rVV10 run on Ti₂Br₅I (space group Amm2) finished: K0 = 17 GPa
MACE-MPA-0+D3(BJ) (machine-learned potential) run on In₆TeSe₂S₃ (space group P3m1) finished: K0 = 26 GPa
PET-OMat-S (machine-learned potential) run on HfZrPd₆ (space group P4/mmm) finished: K0 = 170 GPa
PBEsol run on RhCoAl₂ (space group Fm3̄m) finished: K0 = 202 GPa
PET-OMat-S (machine-learned potential) run on NaSnH (space group P2₁/m) finished: K0 = 18 GPa
EAM (force field) run on Co₂Pd₄Ni₃ (space group C2/m) finished: K0 = 162 GPa
PBEsol run on EuI₂ (europium(II) iodide) (space group Pnma) finished: K0 = 18 GPa
MACE-MPA-0 (machine-learned potential) run on TiMnRu₂ (space group P4/mmm) finished: K0 = 236 GPa
MACE-MPA-0 (machine-learned potential) run on Ti₃CoNi₂Si₃ (space group P3m1) finished: K0 = 130 GPa
rVV10 run on NbMn2Te6 (space group C2/m) finished: K0 = 30 GPa
PET-MAD-S 1.6 (machine-learned potential) run on Y₂TeS (space group R3m) finished: K0 = 73 GPa
PBEsol run on Ta₃Ni₂ (space group I4/mmm) finished: K0 = 222 GPa
GFN1-xTB (tight binding) run on Nb₈Pd (space group Fmmm) finished: K0 = 100 GPa
HSE06 run on SrMoSe₃ (space group Pm3̄m) finished: K0 = 81 GPa
r2SCAN run on MgNi2Al (space group P4/mmm) finished: K0 = 124 GPa
r2SCAN run on Sr2AgCd (space group P21/m) finished: K0 = 27 GPa
PET-OMat-S (machine-learned potential) run on Fe₄Pd₄Ni₅ (space group I4/m) finished: K0 = 169 GPa
PBEsol run on CsCa₂BiO₅ (space group Immm) finished: K0 = 94 GPa
PET-MAD-S 1.6 (machine-learned potential) run on BaAs (space group P-6m2) finished: K0 = 35 GPa
HSE06 run on NbIr3Ga2 (space group P4/mmm), at 5 GPa finished: K0 = 293 GPa
PBEsol run on Lu₂Ir₅B₄ (space group Fmmm) finished: K0 = 236 GPa
PET-OMat-S (machine-learned potential) run on TaTiMoPd (space group P4mm) finished: K0 = 182 GPa
PET-MAD-S 1.6 (machine-learned potential) run on Rb₆H₄ClF (space group C2/m) finished: K0 = 14 GPa
SevenNet-l3i5 (machine-learned potential) run on Ni₄Sn₃Sb (space group C2/c) finished: K0 = 114 GPa